Computed values

compound & symmetry & system & functional & result \\
\hline
monoclinic CdCu$_3$O$_4$ & Pm & - & GGA-PBEsol & ρ 6.418 g/cm3; average nearest-neighbour interatomic distance 1.941 Å; lattice constant a 5.192 Å; b 3.319 Å; cell parameter along the c axis 5.564 Å; interaxial angle β in the conventional cell 97.86 degrees \\
cubic VRh$_3$ & Pm-3m & +0.8% uniaxial strain along [001] & GGA-PBEsol & ρ 11.15 g/cm3; average nearest-neighbour interatomic distance 2.656 Å; shortest V–neighbor distance in the first coordination shell 2.656 Å; largest V–ligand distance in the first coordination shell 2.670 Å; average lateral strain -0.234 % \\
trigonal YLu$_2$F$_9$ & P-3m1 & - & GGA-PBEsol & ρ 6.053 g/cm3 \\
trigonal ordered Zr$_{0.5}$Ti$_{0.5}$Se$_2$ & P-3m1 & - & PBE+D3(BJ) & ρ 5.646 g/cm3; average nearest-neighbour interatomic distance 2.616 Å; lattice constant a 3.614 Å; cell parameter along the c axis 11.83 Å; ⟨d⟩ from the Se site to its 3 NNs 2.616 Å \\